Compound	Space group	Case	Method	Remark	Result
Sn3TiS7Se	-	neutral Se-on-S antisite defect (site 3 of 5) in a sheet, 36-atom cell	HSE03	-	electron affinity χ 5.77 eV
ordered W0.5Mo0.5B2	No. 160	substitutional Se on the B site (site 2 of 4), 1 in 16	r²SCAN	-	electronic DOS in a window of about ±0.4 eV centered on the Fermi energy 0.235 states/eV per atom
SnGeSSe	No. 26	ultrathin sheet, 3 layers	GGA-PBE	-	conduction-band effective mass 0.41 m_e
Ni3PdGe2Si2	No. 6	neutral Si vacancy (6-fold site), 32-atom cell, from the pure elements	GGA-PBEsol	-	formation enthalpy 2.06 eV
ordered InAs0.8Sb0.2	No. 8	neutral In-on-As antisite defect (site 1 of 4), 30-atom cell, from the pure elements	SevenNet-l3i5 (machine-learned potential)	-	formation enthalpy 1.36 eV
ordered ZnSe0.6Te0.4	No. 44	-	GGA-PBEsol	-	volume 24.5 Å^3/atom
ordered Ga0.6Al0.4As	No. 44	(100) face, 6.1 Å film	SCAN	-	ionization energy 5.39 eV
face-centered cubic cadmium	-	(111) face, 22.7 Å film	GGA-PBEsol	doubtful: the k-mesh, or the interpolation on it, may be too coarse	electronic DOS in a window of about ±0.2 eV centered on the Fermi energy 0.304 states/eV per atom
LiBr	-	(001) film, about 14 Å thick, with Ag for the outermost Li	GGA-PBE	-	ionization energy 4.90 eV
MgGeN2 (magnesium germanium nitride)	No. 156	substitutional Ga on the Ge site, under +1.6% of biaxial strain in the (0001) plane (on the ordered crystal's own axes), 11.1% Ga	GGA-PBEsol	-	lattice parameter along the a axis 3.260 angstrom; lattice parameter c 5.340 angstrom; avg. dopant–NN distance 1.853 angstrom; per-atom volume change ΔV/V_0 0.246 %
Ti3AlC	Pm-3m	La substituting for Ti, 1 in 24	GGA-PBE	-	electronic DOS in a window of about ±0.4 eV centered on the Fermi energy 0.653 states/eV per atom
BaGe5	Imma	(110) surface, 8.4 Å film	GGA-PBEsol	-	γ_surf 0.69 J m-2
Zr2CN	No. 166	(11-20) face, 8.2 Å film	GGA-PBE	-	γ_surf 2.92 J m-2
LaTe3 (lanthanum tritelluride)	-	neutral Te vacancy (4-fold site) in a sheet, 32-atom cell	rev-vdW-DF2	-	electron work function 5.50 eV
GaIn2As3	No. 119	(100) face, 6.3 Å film	GGA-PBEsol	-	electron affinity χ 4.67 eV
MoSeTe	P-3m1	-	revTPSS	doubtful: it includes the strain energy of another functional's geometry	enthalpy of formation -0.48 eV/atom
SrBa3H6N2Se12	No. 174	substitutional S on the Se site (2-fold site), 1 in 12	revPBE+D3(BJ)	-	calculated largest E_g near the Fermi energy 0.736 eV; calculated E_gap (HOMO-LUMO) 0.246 eV
Ag2ReCl6	No. 148	ultrathin sheet, 2 layers	HSE06@PBE	-	total magnetic moment per atom 0.33 μB per atom
ordered Ge0.5Si2.5N4	No. 82	-	HSE06	-	calculated largest E_g near the Fermi energy 5.318 eV; calculated E_gap (HOMO-LUMO) 5.318 eV
AlIn2Sb3	No. 119	(100) face, 9.1 Å film	rSCAN	-	ionization energy 4.90 eV
WSeTe	-	neutral W-on-Se antisite defect in a sheet, 36-atom cell	GGA-PBEsol	doubtful	electron work function 4.11 eV
Nb4Ta2C3	No. 8	neutral Ta vacancy (site 2 of 2), 27-atom cell	LDA	-	average displacement of first-nearest-neighbor atoms away from the defect site 0.087 angstrom; greatest distance moved by any host atom 0.091 angstrom
VInO3	No. 62	-	GGA-PBEsol	-	volume 10.7 Å^3/atom
Ca3ZnF8	Pm-3m	-	PBE+D3(BJ)	doubtful: it includes the strain energy of another functional's geometry	energy of mixing ΔE_mix (reference states: CaF2 and ZnF2, both in space group Fm-3m) 24.25 meV/atom